First-principles data

Within HSE06, Sc on Si's site next to Si on C's site in 4H-SiC (P63mc) is found to have an E$_{b}$ (Sc$_{\mathrm{Si}}^{0}$ + Si$_{\mathrm{C}}^{+}$ + 2 h⁺ → (Sc$_{\mathrm{Si}}$-Si$_{\mathrm{C}}$)$^{3+}$, positive = bound) of 3.09 eV, an E$_{b}$ (Sc$_{\mathrm{Si}}^{0}$ + Si$_{\mathrm{C}}^{+}$ → (Sc$_{\mathrm{Si}}$-Si$_{\mathrm{C}}$)$^{+}$, positive = bound) of 1.30 eV, an E$_{b}$ (Sc$_{\mathrm{Si}}^{0}$ + Si$_{\mathrm{C}}^{0}$ → (Sc$_{\mathrm{Si}}$-Si$_{\mathrm{C}}$)$^{0}$, positive = bound) of 0.69 eV and an E$_{b}$ (Sc$_{\mathrm{Si}}^{-}$ + Si$_{\mathrm{C}}^{0}$ → (Sc$_{\mathrm{Si}}$-Si$_{\mathrm{C}}$)$^{-}$, positive = bound) of -0.26 eV.

A random alloy of Zr$_{x}$Si$_{1-x}$O$_{2}$ (x = 0.975) (P2$_{1}$/c) was studied in r2SCAN, where its ΔE$_{f}$ equals -3.70 eV per atom.

Within r2SCAN, a dilute Si solute in eta2-CuAl (C2/m) (remark: it replaces Al) is found to have a heat of solution ΔH$_{sol}$ at the solubility limit of 0.45 eV and a solute misfit volume of -2.3 Å³ per solute atom.

Within r2SCAN, CdGeP$_{2}$ chalcopyrite(110) (P termination above CdGe) is found to have an E$_{CBM}$ − E$_{SS}$ (lowest unoccupied surface state) of 0.32 eV and a half the trace of the surface stress tensor (tensile positive) of 0.8 N/m.

Neutral v$_{\mathrm{O}}$ in Nb$_{3}$ZrO$_{6}$ (R$\bar{3}$) (site 18f at 0.02 0.2 0.67, O-rich) was studied in r2SCAN, where its formation enthalpy equals 6.21 eV.

A nearest-neighbor Na$_{\mathrm{i}}$–Pt$_{\mathrm{Si}}$ pair in Si-I was studied in HSE06, where its (2+/+) thermodynamic transition level above the valence band edge equals 0.04 eV, its (2+/+) thermodynamic transition level below the conduction band edge equals 1.10 eV, its (+/0) thermodynamic transition level above the valence band edge equals 0.52 eV, its (+/0) thermodynamic transition level below the conduction band edge equals 0.62 eV, its (0/−) thermodynamic transition level above the valence band edge equals 0.85 eV and its (0/−) thermodynamic transition level below the conduction band edge equals 0.29 eV.

A nearest-neighbor Sr$_{\mathrm{Hf}}$–Sn$_{\mathrm{Hf}}$ pair in monoclinic HfO$_{2}$ was studied in PBE0 (remark: some electrons of Sn_Hf–Sr_Hf(-4) may be the host's own), where its E$_{b}$ (Sn$_{\mathrm{Hf}}^{2-}$ + Sr$_{\mathrm{Hf}}^{2-}$ → (Sn$_{\mathrm{Hf}}$-Sr$_{\mathrm{Hf}}$)$^{4-}$, positive = bound) equals -0.60 eV.

Within r2SCAN, pseudo-scheelite ReCsO$_{4}$(001) (O termination above O and Re, from the bulk band edges) is found to have an electron affinity χ of 3.15 eV.

Sr$_{3}$P$_{4}$(010) (Fdd2) (SrP termination above SrP$_{2}$, from the bulk band edges) was studied in r2SCAN+rVV10, where its IP equals 3.52 eV.

Within HSE06, a nearest-neighbor Zn$_{\mathrm{Ga}}$–Mg$_{\mathrm{Zn}}$ pair in ZnGaInO$_{4}$ (P2/m) (an ordered alloy) is found to have an E$_{b}$ (Mg$_{\mathrm{Zn}}^{0}$ + Zn$_{\mathrm{Ga}}^{0}$ → (Mg$_{\mathrm{Zn}}$-Zn$_{\mathrm{Ga}}$)$^{0}$, positive = bound) of 0.04 eV and an E$_{b}$ (Mg$_{\mathrm{Zn}}^{0}$ + Zn$_{\mathrm{Ga}}^{-}$ → (Mg$_{\mathrm{Zn}}$-Zn$_{\mathrm{Ga}}$)$^{-}$, positive = bound) of 0.04 eV.

Within r2SCAN, a random alloy of B0.933Ni0.067As (F-43m) is found to have a mean nearest-neighbor B–As bond distance of 2.08 angstrom and a mean nearest-neighbor Ni–As bond distance of 2.22 angstrom.

ScMgYSe$_{4}$(001) (Imma) (half a layer of Mg termination above 2 Se, from the bulk band edges) was studied in r2SCAN+rVV10, where its electron affinity χ equals 3.90 eV.

Within r2SCAN+rVV10 with HSE06 band edges, F on S's site in GaS (R-3m) (remark: further charges may be stable) is found to have a ZPL of the conduction-band-to-defect transition (initial charge state 0) of 1.21 eV, a lattice reorganization energy λ (e⁻ capture, initial q = 0) of 0.83 eV, an average phonon energy ⟨ħω⟩ for electron trapping at a defect of charge 0 of 18 meV, a Huang–Rhys factor (lower bound) for electron capture in the 0 charge state of 47.4 and a classical nonradiative multiphonon (NMP) barrier for electron capture in charge state 0 of 0.04 eV.

V$_{3}$S$_{2}$ (I4/mmm) was studied in r2SCAN+rVV10, where its layer thickness between outermost atomic planes equals 4.95 angstrom, its monolayer strain on release from the crystal equals -0.2 %, its interlayer distance in the bulk crystal equals 7.69 angstrom and its d$_{min}$ (interlayer, atom to atom) equals 3.53 angstrom.

N$_{\mathrm{S}}$ in InSbS$_{3}$ (Pnma) (site 4c at 0.31 0.25 0.21, in the growth that favours it most) was studied in r2SCAN+rVV10 with HSE06 band edges, where its E$_{f}$(q = +3, E$_{F}$ = E$_{VBM}$) equals 0.55 eV, its E$_{f}$(q = +2, E$_{F}$ = E$_{VBM}$) equals 1.71 eV, its E$_{f}$(q = +1, E$_{F}$ = E$_{VBM}$) equals 2.31 eV, its E$_{f}$(q = 0, E$_{F}$ = E$_{VBM}$) equals 3.07 eV and its E$_{f}$(q = -1, E$_{F}$ = E$_{VBM}$) equals 3.49 eV.

Ga$_{2}$BaO$_{4}$(130) (Cmc2$_{1}$) (O (out of GaO) termination above Ga (out of GaO) and Ba, from the bulk band edges) was studied in HSE06, where its IP equals 7.02 eV.

TaLaON$_{2}$(110) (Fmmm) (ON termination above La$_{2}$Ta$_{2}$N$_{2}$) was studied in r2SCAN, where its surface energy equals 1.31 J/m2.

In$_{5}$CoY(112) (P4/mmm) (2 In termination above YCoIn) was studied in r2SCAN, where its workfunction equals 4.19 eV.

A nearest-neighbor H$_{\mathrm{i}}$–Li$_{\mathrm{Ga}}$ pair in beta-Ga$_{2}$O$_{3}$ was studied in HSE06 (remark: the host may rearrange around Li_Ga–H_i(+2)), where its net magnetic moment of the defect with charge +2 equals 1 μ_B.

NiMgO$_{2}$(210) (P4/mmm) (NiO termination above MgO, from the bulk band edges) was studied in HSE06, where its IP equals 6.14 eV.

Zr$_{4}$C$_{3}$N(210) (Pm$\bar{3}$m) (Zr$_{2}$CN termination above Zr$_{2}$C$_{2}$ and, on the other side, Zr$_{2}$C$_{2}$ termination above Zr$_{2}$CN) was studied in r2SCAN, where its average surface formation energy equals 2.46 J/m2 and its average of the principal surface stresses (mean of both faces, tension positive) equals 1.0 N/m.

Zn on Mg's site in Mg2HgZnS4 (I-42m) (in the growth that favours it most) was studied in r2SCAN with HSE06 band edges (remark: further charges may be stable), where its E$_{f}$(q = +2, E$_{F}$ = E$_{VBM}$) equals -0.22 eV and its E$_{f}$(q = 0, E$_{F}$ = E$_{VBM}$) equals 0.02 eV.

Within r2SCAN, a dilute Si solute in GaRhTh (P$\bar{6}$2m) (remark: it replaces Ga; with a chemical potential of -0.87 eV for the replaced atom) is found to have an impurity solution energy relative to its pure element of -1.05 eV.

Within r2SCAN, InPtSr(001) (Pnma) (In termination above Pt) is found to have a workfunction of 3.61 eV.